r²SCAN gives C1 O2 Zr6 (P-31m) a permittivity at 633 nm (ε1) of 3.1 and a permittivity at 633 nm (ε2) of 16.